First-principles data

Compound & Symmetry & Case & Theory & Surface energy γ [J/m2] \\
\hline
Ir3CuGa6 & P3m1 & (01-12) surface & r²SCAN & 1.1 \\
CaMgHf2O6 (110) & P42/nmc & - & r²SCAN & 1.6 \\